With DFT (LDA), we obtain for Pb2AsF (Pmmn, #59) a V/N of 24.0 Å^3/atom.